Relaxed structures from a DFT study of Cl on Se's site next to N on Se's site in ZnSe (F-43m)

They can include metastable forms, forms that only their symmetry keeps from distorting, and reference structures, such as a clean host or a free molecule. Many lattices were held, and may come from another functional. Learned potentials proposed many of the starting structures, and made any amorphous part.

A supercell with the defect (1 Cl, 1 N, 30 Se and 32 Zn atoms), relaxed in r2SCAN:
64
Lattice="0 11.333 0 -11.333 0 0 0 0 11.333" pbc="T T T"
Zn -5.681 5.661 0.006
Zn -8.501 8.499 0.011
Zn -2.825 8.551 0.043
Zn -5.627 0.024 0.051
Zn -8.521 2.822 0.053
Zn -0.008 11.312 0.051
Cl -1.494 4.338 1.328
Se -7.069 4.233 1.434
Se -9.93 7.067 1.435
Se -4.256 7.095 1.411
Se -7.083 9.929 1.431
Se -9.988 1.439 1.496
Se -4.15 1.399 1.51
Se -1.439 9.972 1.495
Zn -5.635 2.819 2.848
Zn -8.521 5.614 2.846
Zn -11.33 8.533 2.841
Zn -2.925 5.729 2.91
Zn -5.652 8.535 2.867
Zn -8.521 11.321 2.86
Zn -2.535 0.238 3.147
Zn -0.055 2.322 3.345
Se -9.988 4.17 4.228
Se -7.084 7.063 4.249
Se -1.394 7.065 4.243
Se -4.179 9.971 4.229
Se -7.069 1.407 4.258
N -1.405 1.354 4.312
Se -4.15 4.157 4.268
Se -9.974 9.964 4.287
Zn -2.535 2.52 5.429
Zn -0.283 0.195 5.472
Zn -5.627 5.615 5.643
Zn -8.52 2.805 5.678
Zn -0.008 5.615 5.687
Zn -8.524 8.512 5.662
Zn -2.837 8.507 5.664
Zn -5.628 11.319 5.679
Se -9.974 1.379 7.036
Se -4.18 1.437 7.028
Se -1.439 4.171 7.028
Se -1.413 9.955 7.044
Se -7.083 4.235 7.07
Se -9.925 7.069 7.078
Se -4.248 7.072 7.069
Se -7.081 9.918 7.082
Zn -2.825 5.624 8.448
Zn -8.524 0.005 8.488
Zn -2.837 0.002 8.492
Zn -11.33 2.825 8.466
Zn -5.652 2.8 8.464
Zn -8.501 5.655 8.5
Zn -5.663 8.5 8.499
Zn -0.002 8.533 8.467
Se -7.084 1.418 9.937
Se -1.394 1.422 9.934
Se -9.93 4.232 9.932
Se -4.256 4.255 9.905
Se -7.084 7.082 9.917
Se -1.449 7.11 9.89
Se -9.924 9.922 9.931
Se -4.248 9.931 9.928
Zn -11.297 5.754 11.245
Zn -2.925 2.755 11.269

A supercell with the defect (1 Cl, 1 N, 30 Se and 32 Zn atoms), relaxed in HSE06:
64
Lattice="0 11.333 0 -11.333 0 0 0 0 11.333" pbc="T T T"
Zn -5.686 5.657 0.009
Zn -8.501 8.499 0.014
Zn -2.821 8.554 0.038
Zn -0.011 11.308 0.048
Zn -5.629 0.026 0.052
Zn -8.522 2.816 0.053
Cl -1.494 4.336 1.331
Se -7.072 4.229 1.438
Se -9.93 7.065 1.437
Se -4.254 7.094 1.407
Se -7.081 9.928 1.432
Se -9.989 1.436 1.493
Se -4.151 1.397 1.512
Se -1.44 9.97 1.498
Zn -11.328 8.53 2.844
Zn -5.639 2.813 2.854
Zn -8.522 5.614 2.851
Zn -2.925 5.729 2.909
Zn -5.643 8.535 2.864
Zn -8.523 11.317 2.86
Zn -2.528 0.243 3.143
Zn -0.052 2.331 3.336
Se -9.989 4.173 4.231
Se -7.082 7.065 4.247
Se -1.397 7.065 4.246
Se -4.177 9.976 4.226
Se -7.076 1.404 4.263
N -1.399 1.361 4.306
Se -4.151 4.155 4.269
Se -9.978 9.965 4.29
Zn -2.528 2.524 5.424
Zn -0.288 0.198 5.468
Zn -5.629 5.615 5.64
Zn -8.523 2.807 5.683
Zn -0.012 5.618 5.691
Zn -8.524 8.515 5.659
Zn -2.84 8.512 5.664
Zn -5.63 11.318 5.682
Se -9.978 1.377 7.035
Se -4.178 1.441 7.024
Se -1.44 4.168 7.03
Se -1.412 9.955 7.044
Se -7.082 4.235 7.071
Se -9.923 7.069 7.078
Se -4.249 7.071 7.068
Se -7.082 9.916 7.083
Zn -2.821 5.628 8.445
Zn -8.524 0.008 8.484
Zn -2.84 0.003 8.487
Zn -11.328 2.822 8.47
Zn -5.644 2.802 8.464
Zn -8.501 5.653 8.5
Zn -11.332 8.533 8.466
Zn -5.662 8.499 8.501
Se -7.082 1.419 9.934
Se -1.397 1.419 9.934
Se -9.93 4.23 9.934
Se -4.255 4.259 9.906
Se -7.086 7.081 9.919
Se -1.447 7.109 9.89
Se -9.923 9.921 9.931
Se -4.249 9.932 9.928
Zn -2.926 2.757 11.27
Zn -11.3 5.748 11.252

A supercell with the defect (1 Cl, 1 N, 30 Se and 32 Zn atoms), relaxed in PBEsol:
64
Lattice="0 11.333 0 -11.333 0 0 0 0 11.333" pbc="T T T"
Zn -5.627 0.027 0.05
Zn -5.691 5.655 0.011
Zn -8.502 8.499 0.013
Zn -2.822 8.553 0.036
Zn -8.525 2.816 0.055
Zn -0.015 11.306 0.051
Cl -1.505 4.356 1.31
Se -7.073 4.226 1.441
Se -9.929 7.067 1.436
Se -4.257 7.097 1.403
Se -7.08 9.929 1.431
Se -9.988 1.429 1.498
Se -4.149 1.397 1.512
Se -1.441 9.969 1.501
Zn -11.328 8.528 2.845
Zn -5.637 2.81 2.857
Zn -8.525 5.611 2.851
Zn -2.927 5.731 2.903
Zn -5.645 8.533 2.861
Zn -8.521 11.314 2.862
Zn -2.53 0.239 3.144
Zn -0.044 2.313 3.354
Se -9.988 4.168 4.238
Se -7.082 7.065 4.245
Se -1.397 7.065 4.247
Se -4.177 9.976 4.226
Se -7.073 1.401 4.266
N -1.406 1.355 4.311
Se -4.149 4.155 4.269
Se -9.978 9.964 4.289
Zn -2.53 2.523 5.427
Zn -0.285 0.198 5.468
Zn -5.627 5.617 5.639
Zn -8.521 2.804 5.686
Zn -0.015 5.615 5.693
Zn -8.522 8.514 5.658
Zn -2.838 8.512 5.663
Zn -5.627 11.315 5.684
Se -9.978 1.377 7.035
Se -4.177 1.441 7.024
Se -1.441 4.166 7.03
Se -1.408 9.958 7.042
Se -7.08 4.235 7.07
Se -9.921 7.069 7.073
Se -4.247 7.074 7.066
Se -7.082 9.917 7.083
Zn -2.821 5.629 8.447
Zn -8.522 0.008 8.486
Zn -2.837 0.003 8.487
Zn -11.328 2.821 8.472
Zn -5.645 2.805 8.466
Zn -8.502 5.654 8.5
Zn -11.325 8.534 8.465
Zn -5.662 8.498 8.501
Se -7.082 1.421 9.934
Se -1.397 1.42 9.935
Se -9.929 4.231 9.932
Se -4.257 4.263 9.902
Se -7.086 7.082 9.918
Se -1.445 7.117 9.883
Se -9.921 9.925 9.93
Se -4.248 9.934 9.925
Zn -11.303 5.752 11.248
Zn -2.928 2.764 11.269

A supercell with the defect (1 Cl, 1 N, 30 Se and 32 Zn atoms), relaxed in RPBE:
64
Lattice="0 11.333 0 -11.333 0 0 0 0 11.333" pbc="T T T"
Zn -5.688 5.656 0.01
Zn -8.501 8.496 0.015
Zn -2.821 8.551 0.038
Zn -0.011 11.306 0.047
Zn -5.628 0.027 0.053
Zn -8.519 2.815 0.052
Se -7.07 4.227 1.438
Cl -1.462 4.303 1.363
Se -9.93 7.065 1.438
Se -4.25 7.088 1.405
Se -7.083 9.929 1.432
Se -9.993 1.445 1.486
Se -4.152 1.39 1.518
Se -1.445 9.971 1.497
Zn -11.328 8.531 2.843
Zn -5.643 2.809 2.857
Zn -8.52 5.614 2.851
Zn -2.923 5.722 2.913
Zn -5.643 8.531 2.862
Zn -8.531 11.32 2.854
Zn -2.538 0.237 3.136
Zn -0.073 2.357 3.31
Se -9.992 4.181 4.222
Se -7.08 7.066 4.245
Se -1.395 7.066 4.246
Se -4.178 9.975 4.221
Se -7.082 1.402 4.264
N -1.41 1.368 4.299
Se -4.152 4.149 4.277
Se -9.98 9.967 4.292
Zn -2.538 2.531 5.43
Zn -0.283 0.204 5.462
Zn -5.629 5.614 5.639
Zn -8.531 2.812 5.679
Zn -0.011 5.62 5.693
Zn -8.521 8.516 5.655
Zn -2.838 8.512 5.664
Zn -5.63 11.318 5.681
Se -9.979 1.374 7.032
Se -4.177 1.444 7.024
Se -1.445 4.169 7.029
Se -1.404 9.958 7.042
Se -7.082 4.234 7.071
Se -9.917 7.069 7.076
Se -4.249 7.073 7.067
Se -7.082 9.917 7.082
Zn -2.821 5.629 8.448
Zn -8.522 0.01 8.485
Zn -2.838 0.002 8.488
Zn -11.327 2.824 8.468
Zn -5.643 2.804 8.468
Zn -8.501 5.652 8.503
Zn -11.327 8.531 8.468
Zn -5.662 8.499 8.501
Se -7.079 1.42 9.934
Se -1.394 1.42 9.932
Se -9.929 4.228 9.934
Se -4.25 4.261 9.91
Se -7.085 7.081 9.918
Se -1.447 7.108 9.891
Se -9.918 9.923 9.931
Se -4.249 9.932 9.927
Zn -2.923 2.752 11.277
Zn -11.304 5.74 11.259
